Computed values

At the PBEsol level, Co3Mn in No. 221 shows a formation energy of 0.02 eV/atom.
According to r²SCAN, ordered W0.5Mo0.5Se1.5Te0.5 in No. 156 (remark: doubtful: it includes the strain energy of another functional's geometry) has a formation energy of -0.54 eV/atom.
According to PBE, Al7CuW2Ta in No. 8 has a formation energy of -0.13 eV/atom.
According to PET-MAD-S 1.6 (machine-learned potential), ZrAlN2 in No. 166 has a formation energy of -1.50 eV/atom.
At the PBE level, Fe2BiInO6 in No. 146 shows a formation energy of -1.29 eV/atom.
According to vdW-DF-cx, SnNbS2Se2 in No. 156 (remark: doubtful: it includes the strain energy of another functional's geometry) has a formation energy of -0.75 eV/atom.
At the PBE+U level, VFeAgF6 in No. 102 shows a formation energy of -2.55 eV/atom.
According to LAK, MnSeTe in No. 14 (remark: doubtful: it includes the strain energy of another functional's geometry) has a formation energy of -0.03 eV/atom.
At the LDA level, SrCaSn2O6 in Pmma (Pmma order with 67% unlike pairs) shows a formation energy of -2.63 eV/atom.
According to MACE-MPA-0 (machine-learned potential), MgGeNSb in No. 156 has a formation energy of -0.22 eV/atom.
According to PET-OMAD-S (machine-learned potential), TaZrGe2 in No. 47 has a formation energy of -0.38 eV/atom.
At the PBEsol level, CuScOTe in No. 25 shows a formation energy of -1.42 eV/atom.
At the r²SCAN level, ordered Sn0.25Ge0.125Si0.625 in No. 156 shows a formation energy of 0.17 eV/atom.
At the PBE level, ordered AlP0.5Sb0.5 in No. 156 shows a formation energy of -0.30 eV/atom.
According to MACE-MPA-0 (machine-learned potential), Ni2CoMo2 in No. 107 has a formation energy of 0.06 eV/atom.
At the r²SCAN+rVV10 level, VInBa2O6 in No. 123 shows a formation energy of -2.69 eV/atom.
At the PBE+D3 level, ordered In0.5Al0.5Sb in No. 160 (remark: doubtful: it includes the strain energy of another functional's geometry) shows a formation energy of -0.12 eV/atom.
At the AM05 level, TaHfSi in No. 62 shows a formation energy of -0.77 eV/atom.
According to r²SCAN+rVV10, ReSSe in No. 160 (remark: doubtful: it includes the strain energy of another functional's geometry) has a formation energy of -0.24 eV/atom.
According to r²SCAN+D3(BJ), Al3B5P8 in No. 156 has a formation energy of 0.02 eV/atom.
At the PBEsol level, Co3PtGeSi3 in R3 (remark: doubtful: it includes the strain energy of another functional's geometry) shows a formation energy of -0.51 eV/atom.
At the PBEsol level, ordered Hf0.375Zr0.375Ti0.25O2 in No. 5 (remark: doubtful: it includes the strain energy of another functional's geometry) shows a formation energy of -3.47 eV/atom.
According to PBE, In2CO in No. 166 has a formation energy of 0.08 eV/atom.
According to LDA, sodium thioarsenite (Na3AsS3) in No. 161 (remark: doubtful: it includes the strain energy of another functional's geometry) has a formation energy of -0.91 eV/atom.
According to LDA, SnMgO2 in No. 129 has a formation energy of -2.10 eV/atom.
According to PBE+U, CrK2CsF6 in No. 225 has a formation energy of -3.02 eV/atom.
According to PBE+U, Ni3Gd4C5 in No. 12 has a formation energy of -0.28 eV/atom.
According to PBE+D3, BiHgCa in No. 216 has a formation energy of -0.41 eV/atom.
At the PBEsol level, Pd2AgCo2Si5 in No. 99 shows a formation energy of -0.27 eV/atom.
At the r²SCAN+rVV10 level, InAlO3 in Cc (remark: doubtful: it includes the strain energy of another functional's geometry) shows a formation energy of -2.49 eV/atom.
At the PBE+D3(BJ) level, ordered WSe1.25Te0.75 in No. 6 shows a formation energy of -0.36 eV/atom.
According to SevenNet-l3i5 (machine-learned potential), Al5CuNbW in No. 123 has a formation energy of -0.21 eV/atom.